Calculated properties

hydroxylated (0001) surface of α-Al$_{2}$O$_{3}$ at a bridging OH coverage of 15.3 nm⁻², band of the symmetric Al-O stretch of OH bonded to two Al and Ru (mixed with the Al-O stretch of O bonded to two Al and Ru; one mode per cell) at the reacting site after the step O-H* + RuCp2 → O-Ru(C5H5)* + CpH, simulation cell of 1.4 nm² / r2SCAN+rVV10 (remark: not checked against measurements; the product may have lower forms; less sure, as it couples to atoms that were held) / IR band intensity per simulation cell (electric field along the surface normal): 56 km/mol